scalar-relativistic r²SCAN gives the isolated neutral Xe–Tl diatomic system (lowest state identified, spin-unrestricted SCF) a net number of unpaired spins (2.6 Å apart) of 1, a net number of unpaired spins (2.8 Å apart) of 1, a net number of unpaired spins (3 Å apart) of 1, a net number of unpaired spins (3.25 Å apart) of 1 and a net number of unpaired spins (3.5 Å apart) of 1.